DFT results

When the (110) facet of cubic HfMnIr2 (space group Fm-3m) (4.4 Å thick film) is calculated with r2SCAN, the γ_surf is 2.08 J/m2. When the (010) facet of monoclinic Ba2Ir2BGe2 (space group C2/m) (10.7 Å thick film) is calculated with r2SCAN+SOC (remark: doubtful: it includes the strain energy of another functional's geometry), the γ_surf is 1.13 J/m2. We ran HSE06 on the (110) facet of orthorhombic YIrGe (space group Pnma) (5.4 Å thick film) (remark: doubtful: it includes the strain energy of another functional's geometry) and found that its γ_surf is 1.82 J/m2. When the (100) facet of tetragonal CaRh2Al2 (space group P4/nmm) (8.5 Å thick film) is calculated with PET-MAD-S 1.6 (machine-learned potential), the γ_surf is 1.45 J/m2. We ran PBEsol on the (11-20) surface of Pt2CuIn4 (space group R-3m) (10.7 Å film) and found that its γ_surf is 0.99 J/m2. We ran vdW-DF2 on the (110) facet of orthorhombic sodium tetrafluoroaluminate (space group Cmcm) (10.6 Å thick film) (remark: doubtful: it includes the strain energy of another functional's geometry) and found that its γ_surf is 0.63 J/m2. When the (10-10) facet of hexagonal UPtIn (space group P-62m) (6.3 Å thick film) is calculated with PBEsol, the γ_surf is 1.62 J/m2. When the (110) facet of tetragonal BeSiSb2 (space group I-42d) (8.2 Å thick film) is calculated with SevenNet-l3i5+D3(BJ) (machine-learned potential), the γ_surf is 0.86 J/m2.